Computed values

Task: estimate the r²SCAN result for Pd at an Ti site in a-Ti42Si8N50 (site average) (remark: not checked against measurements; a learned potential made the glass; other atoms move most in some hops; some hops differ from the host atom's; only 2 sites gave a value; sites were chosen for an easy hop of the host's atom).
Answer: vacancy-hop activation energy relative to Ti self-diffusion (migration barrier difference minus binding energy) 0.13 eV

Q: What does PBEsol on HSE06 geometries give for Si substituting for Al paired with Zr substituting for Al (Si_Al–Zr_Al) in AlN (charge +1, spin 1/2, about C1 symmetry, nucleus: N with 3 Al at 1.86 to 1.88 Å and 1 Zr at 2.20 Å, 2.2 Å from the atom with the most spin)?
A: The ¹⁴N isotropic hyperfine coupling constant is -2.19 MHz, the ¹⁴N anisotropic hyperfine constant b (A∥ = a + 2b) is 1.43 MHz, the ¹⁴N nuclear quadrupole coupling constant is 0.42 MHz and the atomic spin population (Voronoi partitioning) is 0.049 electrons.

Q: What does r2SCAN ΔSCF on r2SCAN+rVV10 geometries give for an N atom (bonded to 2 C and Mo, and to Mo of the surface; one of 2 alike) of intact adsorbed Mo(NtBu)2(NMe2)2 on bare Mo(110) (coverage 0.65 per nm²) (remark: its lab check passed, but had no case like this; at best metastable, as a reacted form is lower)?
A: The N 1s BE (vs. EF, one-point calibration to experiment) is 398.54 eV.

Task: estimate the B3LYP-D4/C-PCM result for the intermediate in the aqueous cleavage of the Si-C bond of SiF3-CH2Si(OH)3 (a cluster model of SiC or SiCO) by HF (3 further explicit waters, etchant at 1 mol/L, associative path; at this point: adduct).
Answer: r(Si–C_leaving) 1.869 Å

Task: estimate the PBEsol ΔSCF on r2SCAN+rVV10 geometries result for an N atom (in C11H24N3Zr; bonded to 2 C and Zr, and to Hf of the surface) of reacted ZrCp(NMe2)3 (turned into C11H24N3Zr (with H from the slab, on Hf and O)) on hydroxylated monoclinic HfO2(001), with 7.6 bridging OH per nm² (coverage 0.95 per nm²) (remark: its lab check passed, but had no case like this; other products may be lower).
Answer: binding energy Eb of the nitrogen 1s level with respect to the vacuum level of the surface without adsorbates (calibrated to one measured line) 403.09 eV

Task: estimate the r²SCAN result for an O atom (neighbours Ga at 1.81 Å (which has 4 O), In at 2.17 Å (5 O), In at 2.21 Å (6 O); 3.6 Å from the defect) at an O vacancy with one H 4.1 Å away (charge 0; as H on metal; the missing O was bonded to 2 In, 1 Ga and 1 Zn; the metals nearest to the vacant site are In at 1.9 Å, In at 2.1 Å, Zn at 2.2 Å, Ga at 3.3 Å and Ga at 3.4 Å) in am-InGaZnO4 (remark: not checked against measurements; a learned potential made the glass; it may ionize in a larger cell; this form is never the stable one in HSE06).
Answer: isotropic hyperfine interaction constant of the ¹⁷O nucleus -61.2 MHz, smallest-magnitude principal value of the ¹⁷O hyperfine tensor -50.4 MHz, ¹⁷O hyperfine tensor eigenvalue of second-largest magnitude -50.6 MHz and largest-magnitude principal value of the ¹⁷O hyperfine tensor -82.7 MHz

Q: What does r2SCAN ΔSCF on HSE06 geometries give for an N atom (bonded to 4 Ga at 1.89 to 1.99 Å; 3.2 Å from the defect's centre; 1.6 Å into the GaN from the interface at the Ga face (0001) of GaN) at an N vacancy with added H (charge +2; 1.4 Å into the GaN from the interface at the Ga face (0001) of GaN) in a stack of Al0.25Ga0.75N coherently grown on (0001)-oriented GaN (remark: atoms' shifts narrowly missed their lab check; one small model of the interface; the alloy is an ordered stand-in; the passivant doesn't stay bonded at the defect)?
A: The N 1s chemical shift relative to the same atom in the absence of the defect is 0.85 eV.

Task: estimate the r²SCAN result for a Zn atom (bonded to 4 O; 3.76 Å from the defect) at interstitial H (charge -1; as H on metal; nearest metals Zn at 1.6 Å, Zn at 1.8 Å, Zn at 2.6 Å, Ga at 2.9 Å and Ga at 3.4 Å) in amorphous multicomponent oxide with In, Ga and Zn cations in a mole ratio of 1:3:6 (remark: not checked against measurements; a learned potential made the glass; usually not the lowest form at this charge; includes a lasting rearrangement of the glass; without the cell's charged background, about 0.2 eV higher per unit of positive charge; with the core hole its sign may differ).
Answer: initial-state chemical shift of the Zn 1s binding energy from its mean in the defect-free film -0.13 eV and initial-state Zn 1s core-level binding energy shift relative to the same atom in the defect-free structure -0.27 eV

Q: What does HSE give for an interface-adjacent In vacancy in the Al2O3/In0.5Ga0.5As(001) heterostructure with a cation-terminated In0.5Ga0.5As surface (6.4 Å into the In0.5Ga0.5As from interface 2, the lower cation-terminated (001) face of In0.5Ga0.5As against Al2O3, at a site bonded to 4 As) (remark: one site in one model; shallow levels aren't counted; the defect moves or rebonds away from this site)?
A: The energetically favoured charge state with EF at the top of the In0.5Ga0.5As valence band is 3 e and the thermodynamically stable charge state at EF = E_CBM in In0.5Ga0.5As is -2 e.

Task: estimate the ωB97M-V/SMD//B3LYP-D4 result for the aqueous cleavage of the Sn-O bond of Sn(CH3)(OH)2-OSn(OH)2CH3 (a cluster model of a tin-oxo resist) by oxalic acid (3 further explicit waters, etchant at 1 mol/L, a path on which the metal first binds the new group) (remark: this method missed its lab check; the vibrations don't confirm a saddle; includes the metal's uptake of water; the metal may hold too few waters; forms with a further bridge, which can be much lower, were left out).
Answer: free energy of the second transition state (formation of the Sn–O bond) relative to the isolated reactants at 25 °C -40.3 kJ/mol

Q: What does r2SCAN-D4//ωB97X-D3(BJ) give for the pre-reaction complex of the gas-phase protolysis Ti(OH)I3 + H2O → Ti(OH)2I2 + HI (in the singlet electronic state) (remark: not checked against measurements; a structure keeps a stray imaginary mode)?
A: The ΔH(298 K) relative to separated reactants is -37.9 kJ/mol.

Q: What does rev-vdW-DF2 give for the band of the Si-C stretch of CH2 bonded to C and Si (mixed with the skeletal bend at Si bonded to C, two Cl and O; one mode per cell) at the reacting site before the step O-H* + O-Si(nPr)Cl2* → (O)2Si(nPr)Cl* + HCl (earlier: Si(nPr)Cl3 binds at O-H and loses Cl as HCl) on amorphous SiO2 surface model (OH coverage = 4.1 nm⁻²) (cell area 1.5 nm²) (remark: not checked against measurements; one small patch, and a learned potential made the glass)?
A: The absolute IR intensity A per cell (E-field perpendicular to the surface) is 7.5 km/mol.

Q: What does HSE give for a substitutional Ge dopant paired with a substitutional S dopant (Ge_C–S_C) in C (Fd-3m, cubic) (charge -1, spin 1/2, about Cs symmetry, nucleus: S with 3 C at 1.71 to 1.97 Å and 1 Ge at 1.98 Å, part of the defect, 1.97 Å from the atom with the most spin)?
A: The ³³S quadrupolar coupling constant CQ is -19.0 MHz, the asymmetry parameter η is 0.20, the atomic spin population (Voronoi partitioning) is 0.268 electrons, the Ns↑ − Ns↓ in the atom's PAW sphere is 0.025 electrons, the PAW-sphere p spin population of the atom is 0.156 electrons and the Nd↑ − Nd↓ in the atom's PAW sphere is 0.039 electrons.

Task: estimate the PBEsol on rescaled r2SCAN geometries result for a free-standing 0.21 nm thick (100) film of W2N (I41/amd, tetragonal) (1-atomic-layer slab).
Answer: Fermi-level DOS per atom 1.20 states/(eV atom)

Q: What does HSE06 on r2SCAN geometries give for an O atom (bonded to 2 In, 1 Ga and 1 Zn at 1.82 to 2.63 Å) in amorphous multicomponent oxide with In, Ga and Zn cations in a mole ratio of 2:1:3 (quenched, defect-free, sample ID 3) (remark: such values missed their lab check; a learned potential made the glass; the sign means little, as η is near 1)?
A: The electric quadrupole coupling constant C_Q of the O-17 nucleus is -3.38 MHz.

Q: What does r2SCAN+rVV10 give for a single Ru adatom on monolayer h-BN under 3% of biaxial tension (remark: this method missed its lab check on metal adatoms)?
A: The adatom binding energy relative to the free atom (negative = bound) is -1.170 eV.

Task: estimate the HSE06 on r2SCAN+rVV10 geometries result for layered hexagonal (held flat) Zn0.67Mg0.33O with Zr on 2.08% of the cation sites and compensating vacancies on 2.08% of the cation sites (stress-free, one quasi-random Zn30Mg16ZrO48 cell) (remark: this method missed its lab check).
Answer: computed bandgap energy (counting any defect levels) 3.3 eV

Q: What does r2SCAN+rVV10 give for rearranged bare β-Si3N4(0001) after chlorine adsorption to a coverage of 5.3 nm⁻² (1.50 nm² surface cell) (remark: a rebuilt layer, which a real surface needn't reach)?
A: The vacuum level shift relative to the unmodified surface, referenced to the electrostatic potential deep in the slab is 0.44 eV.

Q: What does HSE give for Be substituting for Al paired with a vacancy on the As sublattice (Be_Al–V_As) in AlAs (lowest-energy structure taken separately for each charge) (remark: not checked against measurements)?
A: The defect relaxation volume in charge state -1 at EF = E_VBM is -25.9 Å^3, the trace of the relaxation volume tensor for q = -1, EF at the CBM is -22.5 Å^3, the lower bound over defect orientations of the formation energy change per unit tensile biaxial strain in the (001) plane, charge -1, Fermi level at VBM is 82 meV/%, the maximum dE_f/dε over defect orientations for biaxial tensile strain in the (001) plane, q = -1, EF at the VBM is 151 meV/%, the strain derivative of the defect formation energy for uniaxial stress along [110] (tensile strain positive), charge state -1, EF at the VBM, minimum over defect orientations is 22 meV/% and the max ∂E_form/∂ε for [110] uniaxial stress, tension positive, maximum taken over orientations, charge state q = -1, εF = VBM is 126 meV/%.

Task: estimate the GGA-PBEsol result for zinc- and zirconium-codoped wurtzite AlN, with 16.7% and 16.7% of cation sites occupied, respectively ((0001) film with εxx = εyy = -1% in the film plane, one Al32Zn8Zr8N48 SQS supercell, all dipoles reversed together via the layered hexagonal structure) (remark: the same calculation in r2SCAN+rVV10 missed its lab check; real films switch at far lower fields).
Answer: Ec,int from the path's maximum slope, forward direction 28.8 MV/cm and backward-switching intrinsic Ec, from the steepest gradient of the energy–polarization path 28.8 MV/cm

Q: What does r2SCAN with half a core hole give for an O atom (neighbours Ga at 1.93 Å (which has 4 O), Ga at 2.01 Å (4 O), Zn at 2.10 Å (4 O), Zn at 2.12 Å (4 O); 2.54 Å from the defect) at an O vacancy (charge +2; the missing O was bonded to 2 Ga and 1 Zn; nearest metals Ga at 2.0 Å, Ga at 2.4 Å, Zn at 2.9 Å, Ga at 3.0 Å and Zn at 3.7 Å) in amorphous GaZnO_x (Ga/Zn = 2/1) (broadened by 1 eV, energy scale aligned to the experimental peak of ZnO) (remark: such values missed their lab check; a learned potential made the glass; includes a lasting rearrangement of the glass)?
A: The O K-edge XANES onset energy at σ = 0.25 Mb is 532.76 eV, the normalized first moment of the O K-edge XAS spectrum over 528–548 eV is 538.62 eV, the position of the 1st of 3 absorption peaks at the O K edge is 534.4 eV, the energy of the 2nd of 3 peaks in the O K-edge XANES is 537.0 eV and the O K-edge absorption peak energy (3rd of 3 peaks) is 543.2 eV.

Q: What does r2SCAN on r2SCAN+rVV10 geometries give for intact adsorbed SO2 on bare (010) surface of NiSi (space group Pnma, b < a and b < c) (adsorbate coverage of 0.89 per nm²) (remark: the thin slab distorts; the surface is metastable, as it has a lower form)?
A: The work function after adsorption is 4.87 eV.

Task: estimate the GGA-PBEsol result for Al,P co-doped antipolar orthorhombic Pbca Hf0.5Zr0.5O2 with 3.12% Al and 3.12% P on the cation sites (relaxed lattice parameters and positions (zero stress), one Hf15Zr15AlPO64 SQS, no configurational averaging) (remark: not checked against measurements).
Answer: computed bandgap energy (counting any defect levels) 3.8 eV

Task: estimate the r2SCAN+rVV10 result for the ligand transfer F* + Sn(acac)2 → acac* + SnF(acac), which hands acac to the added Al atom (originally bonded to 5 F) on (01-12) face of α-AlF3 after addition of one AlF3 formula unit (1.92 nm² surface cell) (remark: not checked against measurements; the product has a lower form).
Answer: reaction energy from the most strongly bound state found to the separated products 2.75 eV

Q: What does ωB97M-V/SMD//B3LYP-D4 give for OH⁻-induced Si–Si cleavage of Si(OH)3-SiH2SiH3 in water (cluster model for Si) (associative attack at 1 molar etchant, with 3 more water molecules included explicitly) (remark: this method missed its lab check)?
A: The electronic energy of the product complex relative to the isolated reactants is -185.5 kJ/mol.

Task: estimate the DD-PBE0 on HSE06 geometries result for Cu on Zn's site next to Mg on Zn's site in wurtzite ZnO (P63mc) (charge 0, spin 1/2, about C1 symmetry, nucleus: Mg with 4 O at 1.95 to 1.97 Å, part of the defect, 3.24 Å from the atom with the most spin).
Answer: ²⁵Mg nuclear quadrupole coupling constant 1.09 MHz and atomic spin population (Voronoi partitioning) -0.001 electrons

Q: What does rev-vdW-DF2 give for SiH2Cl2 adsorbed on Si-terminated IrSi(011) (b < a < c) precovered with 19.1 Ir nm⁻² (surface cell area 1.57 nm²) (remark: this method missed its lab check on clean surfaces; the surface itself rearranges; it may split as it lands)?
A: The Ead (negative = bound) is -0.74 eV.

Q: What does RPBE on rescaled rev-vdW-DF2 geometries give for H_Ti defect at a depth of 4.5 Å in Si-terminated C49-TiSi2(021) (axes a < c < b, H sits at the side of the vacancy, whose formation is included) (remark: the same calculation in rev-vdW-DF2 missed its lab check on pure metals; the real surface would probably be partly covered by its own adatoms)?
A: The E_f(H_Ti) with μ_H = ½ E(H2, g) and μ_Ti from bulk Ti is 3.71 eV.

Q: What does ωB97M-V/SMD//B3LYP-D4 with no outer waters give for the aqueous conversion of [WOF3(OH)(H2O)]⁻ (distorted octahedral, doublet) to [WOF3(OH)]⁻ (trigonal bipyramidal, doublet) (stoichiometry completed with H₂O(l)) (remark: not checked against measurements)?
A: The ΔG⦵ at 25 °C is 4.7 kJ/mol.

Q: What does r2SCAN on HSE06 geometries give for Cu substituting for Hf (Cu_Hf) in hafnon (HfSiO4) (charge 0, spin 3/2, about Cs symmetry, nucleus: O with 1 Si at 1.67 Å and 1 Hf at 2.15 Å, 2.88 Å from the atom with the most spin) (remark: a lower, rearranged state exists; the ground state is unsure; in a test radical the isotropic part was over 25% off the all-electron value)?
A: The ¹⁷O isotropic hyperfine coupling constant is -27.1 MHz and the axial component of the ¹⁷O hyperfine tensor, (A∥ − A_iso)/2 is -33.2 MHz.

Q: What does PBEsol on rescaled r2SCAN geometries give for a free-standing 0.44 nm diameter [0001] nanowire of Ti (P63/mmc, hexagonal) (periodic cell of 4 atoms, current parallel to the wire, at 300 K) (remark: not checked against measurements; a lower magnetic state may have been missed)?
A: The conductance in the ballistic limit is 1.50 G₀, the ballistic conductance per unit cross-sectional area is 0.799 ×10¹⁵ S/m², the ratio of ballistic conductance per cross-sectional area to that of the bulk is 1.08, the conductivity relative to bulk at the same constant relaxation time is 1.42 and the majority-spin fraction of the ballistic conductance is 66 %.

Task: estimate the rev-vdW-DF2 result for a 3-layer stack of MoSe2 in AbA CaC AcA stacking (sites lettered from the bottom, anions in capitals) (remark: not checked against measurements; sensitive to the choice of valence shells).
Answer: per-interface interlayer cohesive energy 22.77 meV/Å^2